formula, system, functional, remark, "stable defect charge at E_F − E_V = 0, with E_V that of a-Al2O3 [e]", most stable charge state when E_F lies at the CBM of a-Al2O3 [e]
an O vacancy with added H near the interface of amorphous Al2O3 on amorphous SiO2, 2.6 Å into the amorphous Al2O3 from interface 1, HISS, one site in one model; shallow levels aren't counted; the passivant doesn't stay bonded at the defect; includes a wider rearrangement of the stack; its depth differs with its charge, 3, -1